near-interface Si dangling bond (three Si–C back bonds) in polar-face 4H-SiC/SiO<sub>2</sub> after O addition, 0.8 Å into the 4H-SiC from interface 1, the Si face, (0001), of 4H-SiC against SiO2 / HISS (remark: one site in one model; the site was built around H, so may be tight; a lower structure may be missing; not checked against measurements) / detachment energy of oxygen as a free atom, with the charge state staying at 0: 4.33 eV